DFT results

optB88-vdW//rev-vdW-DF2 predicts that the surface reaction NbI₅* + SiI₃* ⟶ NbI₄* + SiI₄* on the Si-terminated NbSi₂(101̄2) slab (remark: this method puts whole depositions too far uphill; the surface itself rearranges) has an energy of reaction with all species adsorbed separately of 0.21 eV.